First-principles data

| compound | case | functional | remark | result |
|---|---|---|---|---|
| TlAcI | neutral point defect Tl_I in a sheet, 24-atom cell | HSE06 | - | height between the outermost atoms 8.615 Å; mean outward shift of the defect site's first shell of neighbours 0.086 Å; largest shift of a host atom 0.160 Å |
| VSe2 | I substituting for Se in a sheet, 4.17% I | r2SCAN | - | height between the outermost atoms 3.581 Å; mean distance from the doped site to its 3 nearest neighbours 2.798 Å; change in area per atom 1.771 % |
| Ti2HfTe6 | neutral point defect v_Hf in a sheet, 36-atom cell | r2SCAN | - | height between the outermost atoms 3.467 Å; mean outward shift of the defect site's first shell of neighbours -0.159 Å; largest shift of a host atom 0.236 Å |
| Nb2PtS6 | neutral point defect v_S (site 1 of 3) in a sheet, 27-atom cell | r2SCAN | - | height between the outermost atoms 3.664 Å; mean outward shift of the defect site's first shell of neighbours 0.058 Å; largest shift of a host atom 0.114 Å |
| SiBiTe3 | neutral point defect Si_Bi in a sheet, 30-atom cell | r2SCAN | - | height between the outermost atoms 3.998 Å; mean outward shift of the defect site's first shell of neighbours -0.260 Å; largest shift of a host atom 0.261 Å |
| tantalum disulfide | point defect N_S in a sheet, 12.5% N | r2SCAN | - | height between the outermost atoms 3.086 Å; mean distance from the doped site to its 3 nearest neighbours 2.009 Å; change in area per atom -1.830 % |
| Pt3MnO8 | neutral point defect v_Pt in a sheet, 36-atom cell | r2SCAN | not the ground state | height between the outermost atoms 1.998 Å; mean outward shift of the defect site's first shell of neighbours 0.222 Å; largest shift of a host atom 0.274 Å |
| NiSe2 | Br substituting for Se in a sheet, 2.08% Br | PBEsol | doubtful: the cells may differ in a second way, such as a distortion that only some of them made, so their differences needn't come from the stated change | height between the outermost atoms 3.299 Å; mean distance from the doped site to its 3 nearest neighbours 2.726 Å; change in area per atom -1.129 % |
| TaVCSe2 | point defect Br_Se (next to 3 Ta) in a sheet, 12.5% Br | r2SCAN | - | height between the outermost atoms 5.708 Å; mean distance from the doped site to its 3 nearest neighbours 2.697 Å; change in area per atom 1.108 % |
| Ge2PtS2Te2 | neutral Ge-on-Pt antisite in a sheet, 35-atom cell | r2SCAN | - | height between the outermost atoms 6.091 Å; mean outward shift of the defect site's first shell of neighbours 0.083 Å; largest shift of a host atom 0.110 Å |
| RhTeBr | neutral point defect v_Te in a sheet, 36-atom cell | PBEsol | - | height between the outermost atoms 5.014 Å; mean outward shift of the defect site's first shell of neighbours 0.045 Å; largest shift of a host atom 0.378 Å |
| AlAu2 | (001) film, about 11 Å thick, with Cu for the outermost Au | PBEsol | doubtful | height between the outermost atoms 8.432 Å |